Computed values

Calculations on RbIn2AcCl6 (R3) with r2SCAN+rVV10 yield a Rb 4p electron count per atom (filled states) of 6.0, a Rb 4p-band center vs. VBM (occupied states) of -9.74 eV, an In 5s electron count per atom (filled states) of 1.9, an In 5s-band center vs. VBM (occupied states) of -1.89 eV, an In 5p electron count per atom (filled states) of 0.8 and an Ac 6d electron count per atom (filled states) of 1.5.

With r2SCAN+rVV10, we obtain for monoclinic NiGeSe3 (C2/m) a Ni 3d electron count per atom (filled states) of 8.8, a Ni 3d-band center vs. VBM (occupied states) of -1.33 eV, a Ge 4s electron count per atom (filled states) of 1.3, a Ge 4s-band center vs. VBM (occupied states) of -9.91 eV, a Ge 4p electron count per atom (filled states) of 2.3 and a Se 4p electron count per atom (filled states) of 4.4.